Simulation summary

When Al3NiSc3Ge2 (21-30) (#189) (spin polarisation off) is calculated with r2SCAN meta-GGA, the surface formation energy is 1.37 J/m².

We ran r2SCAN+rVV10 on ordered GaSb0.25As0.75 (331) (#215) and found that its surface formation energy is 0.92 J/m².

We ran r2SCAN+rVV10 on the (101) surface of (C2H6)(CH4)(HCl)2(PCl2F) (P1) and found that its surface formation energy is 0.11 J/m².

When the (321) surface of RuRh3Al4 (Im-3m) is calculated with r2SCAN meta-GGA, the surface formation energy is 2.66 J/m².

We ran r2SCAN+rVV10 on ZnLiPSe4 (100) (#82) and found that its surface formation energy is 0.40 J/m².

We ran r2SCAN meta-GGA on TcMo2Si (110) (#131) and found that its surface formation energy is 2.42 J/m².

When MoB2O6 (100) (#5) is calculated with r2SCAN meta-GGA, the surface formation energy is 1.05 J/m².

When Be4NbSc3Si4 (01-13) (#164) is calculated with r2SCAN meta-GGA, the surface formation energy is 1.79 J/m².

When Sn5P12S5 (001) (#4) is calculated with r2SCAN+rVV10, the surface formation energy is 0.21 J/m².

When OsRe2Mo (010) (#25) is calculated with r2SCAN meta-GGA, the surface formation energy is 2.62 J/m².

We ran r2SCAN meta-GGA on the (20-1) surface of Pt5Si3 (C2/m) and found that its surface formation energy is 1.34 J/m².

We ran DFT (PBEsol) on Zr3O2 (001) (#38) and found that its surface formation energy is 1.84 J/m².

We ran r2SCAN meta-GGA on Pd2Li2H3 (010) (#65) and found that its surface formation energy is 0.74 J/m².

When Bi3Au2 (20-21) (#194) is calculated with r2SCAN+rVV10, the surface formation energy is 0.67 J/m².

When ZrN (20-21) (#194) is calculated with r2SCAN meta-GGA, the surface formation energy is 2.17 J/m².

We ran r2SCAN meta-GGA on the (331) surface of NbCoSn (F-43m) (no spin) (remark: may be polar) and found that its surface formation energy is 2.37 J/m².